HfZr2NiCu2In3 (space group Amm2, #38) by r2SCAN => DOS at the Fermi level (SOC included) 0.41 per eV per atom
Mg2NbPt9 (space group P4/mmm, #123) by r2SCAN => DOS at the Fermi level (SOC included) 0.71 per eV per atom, SOC-corrected cohesive energy 5.34 eV atom⁻¹
HfVGe (space group I4/mmm, #139) by r2SCAN => DOS at the Fermi level (SOC included) 0.33 per eV per atom
HfTiIr2 (space group Cmcm) by r2SCAN => DOS at the Fermi level (SOC included) 0.59 per eV per atom, SOC-corrected cohesive energy 6.79 eV atom⁻¹
La3RhSb (space group Pnma, #62) by r2SCAN+rVV10 => DOS at the Fermi level (SOC included) 0.81 per eV per atom
Mn4AuAlC2 (space group P-6m2, #187) by r2SCAN => DOS at the Fermi level (SOC included) 0.17 per eV per atom
LuTaB4 (space group Immm) by r2SCAN => DOS at the Fermi level (SOC included) 0.11 per eV per atom, SOC-corrected cohesive energy 6.92 eV atom⁻¹
Y4HfP5 (space group I4/mmm, #139) by r2SCAN => DOS at the Fermi level (SOC included) 0.18 per eV per atom, SOC-corrected cohesive energy 5.68 eV atom⁻¹
Nb2Ni3Ir3 (space group Pmmm, #47) by r2SCAN => DOS at the Fermi level (SOC included) 0.43 per eV per atom, SOC-corrected cohesive energy 6.15 eV atom⁻¹
La2AgZn3Sn4 (space group P-4m2, #115) by r2SCAN => DOS at the Fermi level (SOC included) 0.25 per eV per atom
SrIrCu2 (space group R3m, #160) by r2SCAN => DOS at the Fermi level (SOC included) 0.53 per eV per atom
Yb2CoOsO6 (space group P-1) by r2SCAN+U => DOS at the Fermi level (SOC included) 0.99 per eV per atom
TaCo5Ga4 (space group P4/mmm, #123) by r2SCAN => DOS at the Fermi level (SOC included) 0.33 per eV per atom
TaNi9Al2 (space group P4/mmm) by r2SCAN => DOS at the Fermi level (SOC included) 0.46 per eV per atom, SOC-corrected cohesive energy 5.07 eV atom⁻¹
Ca3Pd2Au2 (space group C2/m, #12) by r2SCAN => DOS at the Fermi level (SOC included) 0.41 per eV per atom
NaSbPo2 (space group C2/c) by r2SCAN+rVV10 => DOS at the Fermi level (SOC included) 0.04 per eV per atom